compound & case & method & remark & E_HOMO (slab, before reaction, vs. vacuum) [eV] & vacuum-aligned LUMO level of the starting slab [eV] & position of the slab's highest occupied electronic level after the step and loss of any gaseous product (vacuum level set to zero) [eV] & vacuum-aligned lowest unoccupied level of the product slab, free of gaseous products [eV] \\
\hline
amorphous SiO2 with 4.1 F per nm² & etch step (*O)SiF3 + H(g) → *OH + SiF3(g) (H• breaking the last Si-O back bond, from the O side; once the site has reacted with 1 HF), at a site with one Si that starts bonded to F at 1.56, F at 1.57, F at 1.57 and O at 1.61 Å, whose 1.61 Å bond breaks, 1.45 nm² cell & r²SCAN+rVV10 & one edge is a state of the slab's back; one patch of a glass that a learned potential made; one site of one small amorphous model; the surface is metastable, as it has a lower form & -8.87 & -2.41 & -8.94 & -2.52 \\